Computed values

- AsS₂SeTl₃ in No. 8: PET-OMAD-S (machine-learned potential) shear modulus (VRH average) 9.65 GPa, Hill-averaged Young's modulus 25.65 GPa, frequency of the highest optical mode at Γ in the computed cell 342.2 cm^-1, Hill-averaged Poisson ratio 0.329, longitudinal sound velocity vl (polycrystalline) 2.253 km/s, polycrystalline transverse sound velocity 1.138 km/s
- Hf₂N₇Ti₄Zr in No. 107: PET-OMat-S (machine-learned potential) shear modulus (VRH average) 142.1 GPa, Hill-averaged Young's modulus 357.6 GPa, C11 453.6 GPa, C12 194.9 GPa, C13 116.6 GPa, C33 461.9 GPa